B1 LiCl, +1% uniaxial deformation along [111]
functional: DFT-PBE
energy relative to the unstrained cell: 0.323 meV/atom
uniaxial stress, positive in tension: 0.603 GPa

Pb2SSe, sheet, +4% uniaxial strain along a shortest lattice vector, other dimensions held
functional: DFT-PBEsol
energy relative to the unstrained cell: 10.93 meV/atom
uniaxial stress, positive in tension: 1.872 N/m

NbAs [#109], ε_biax = +2% in the (001) plane
functional: PET-OMAD-S (machine-learned potential)
energy relative to the unstrained cell: 11.60 meV/atom
mean in-plane stress, positive in tension: 5.373 GPa

Mo2S2SeTe [#156], ε_biax = +1.5% in the (0001) plane
functional: PBE+D3(BJ)
energy relative to the unstrained cell: 5.830 meV/atom
mean in-plane stress, positive in tension: 3.297 GPa

2H-SiC [P63mc], -1% biaxial strain in the (11-20) plane
functional: MEAM (force field)
energy relative to the unstrained cell: 3.427 meV/atom
mean in-plane stress, positive in tension: -5.346 GPa

GaInO3 [#155], +1% (0001) biaxial strain, out-of-plane dimension fixed
functional: PET-OMat-S (machine-learned potential)
energy relative to the unstrained cell: 3.098 meV/atom
mean in-plane stress, positive in tension: 4.120 GPa

AgLiBaGeSe4 [#82], +1% uniaxial deformation along [001]
functional: DFT-r2SCAN
energy relative to the unstrained cell: 0.248 meV/atom
uniaxial stress, positive in tension: 0.290 GPa

cubic perovskite TiBaO3, ε_biax = +2.4% in the (110) plane
functional: rigid-ion Morse (force field)
energy relative to the unstrained cell: 15.18 meV/atom
mean in-plane stress, positive in tension: 7.612 GPa

FeCrO3 [#161], +2% (0001) biaxial strain, out-of-plane dimension fixed
functional: DFT-PBE
remark: doubtful
energy relative to the unstrained cell: 10.69 meV/atom

AgCo3 [#47], ε_biax = +1.5% in the (001) plane
functional: PET-OMat-S (machine-learned potential)
energy relative to the unstrained cell: 4.022 meV/atom
mean in-plane stress, positive in tension: 3.389 GPa

Al2GaN3 [#156], ε_biax = +2% in the (11-20) plane
functional: PET-OMat-S (machine-learned potential)
energy relative to the unstrained cell: 11.14 meV/atom
mean in-plane stress, positive in tension: 7.939 GPa

Zn5SeTe4 [#44], ε_biax = +1.5% in the (001) plane
functional: PET-OMat-S+D3(BJ) (machine-learned potential)
energy relative to the unstrained cell: 2.134 meV/atom
mean in-plane stress, positive in tension: 0.832 GPa